First-principles data

According to r2SCAN+D3(BJ), C12H12Cl4AuN2 (P-1, triclinic) has a cell parameter a of 6.773 angstrom, a unit-cell parameter b of 7.301 angstrom, a length of lattice vector c of 8.314 angstrom, a D$_{calc}$ of 2.420 g cm⁻³, a mean nearest-neighbor separation of 1.308 angstrom and a shortest C–X distance (X in the first shell) of 1.078 angstrom.